{"formula": "monoclinic hafnium dioxide", "sg": "P21/c", "case": "Mo at an interstitial site (Mo_i), total magnetization (μB): 1 for q = +3, 2 for q = +2, metastable minimum for q = +3", "xc": "HSE", "remark": "the host also self-traps holes; such barriers missed their lab check, and real ones can be far lower", "classical capture barrier from the configuration-coordinate curves (hole capture at charge +2) [eV]": 0.74, "Marcus capture barrier (hole capture at charge +2) [eV]": 0.70}
{"formula": "an O vacancy with added H near the interface of amorphous Al2O3 on amorphous InGaZn4O7", "case": "2.2 Å into the amorphous InGaZn4O7 from interface 1", "xc": "TASK", "remark": "one site in one model; a metastable level in HSE06; the glass itself may hold the carrier; the passivant doesn't stay bonded at the defect; the same calculation in HSE06 missed its lab check", "transition level above valence band of amorphous InGaZn4O7 (+2/+1) [eV]": 0.41}
{"formula": "fourth transition state in the aqueous cleavage of the Si-N bond of Si(NHSiH3)(NH2)2-NHSiH3 (a cluster model of silicon nitride) by water", "case": "3 further explicit waters, in pure water, associative path; at this point: Si-N breaks", "xc": "ωB97M-V/SMD//B3LYP-D4", "Si-N Wiberg bond order (bond to the leaving group)": 0.21, "intrinsic atomic orbital charge on the central Si [e]": 1.74, "intrinsic atomic orbital charge on the leaving N [e]": -0.97}
{"formula": "reaction of the silicon oxynitride model cluster Si(OSiH3)3-NHSiH3 with H3PO4 in water to break the Si–N bond", "case": "3 extra explicit H2O, [etchant] = 1 M, associative pathway", "xc": "ωB97M-V/SMD//B3LYP-D4", "remark": "this method missed its lab check", "electronic energy of the reactant complex relative to the separated reactants [kJ/mol]": -41.6, "electronic energy of the first transition state relative to the separated reactants (Si-O forms) [kJ/mol]": -28.3, "electronic energy of the intermediate relative to the separated reactants (adduct) [kJ/mol]": -70.1, "electronic energy of the second transition state relative to the separated reactants (Si-N breaks) [kJ/mol]": -56.2, "electronic energy of the product complex relative to the separated reactants [kJ/mol]": -99.3}